triclinic MnAgF6 (P-1, triclinic), species: H2O
functional: r²SCAN
energy given off on taking up H2O: 1.16 eV per molecule
mass that the first step takes up as H2O: 3.3 %

triclinic IrNiLaO6 (P1, triclinic)
functional: r²SCAN
calculated band gap: 0.0 eV

hexagonal Ga6Ni4Y (P-6m2, hexagonal), (20-21)-oriented surface, spin-paired calculation
functional: r²SCAN
surface energy: 1.3 J/m2

P (P63/mmc)
functional: diffusion Monte Carlo on cohesion (with LDA's fixed nodes, against r²SCAN)
correction by diffusion Monte Carlo to the cohesive energy: -0.10 eV per atom

hexagonal Ta7LuO19 (P-6c2, hexagonal)
functional: r²SCAN
formation energy: -3.2 eV/atom

Fe3B2 (P4/mbm)
functional: r²SCAN
formation energy: -0.3 eV/atom

Al4SiC4 (Pnma), no spin
functional: r²SCAN
density: 3.04 g/cm³
cohesive energy: 5.70 eV/atom
lab value: Al4SiC4 (hexagonal, P63mc): density 3.03 g/cm³

orthorhombic MnPbBaS4 (Fdd2, orthorhombic)
functional: r²SCANh
band gap by r2SCANh: 1.81 eV
excess of the least direct gap over the band gap by r2SCANh: 0.00 eV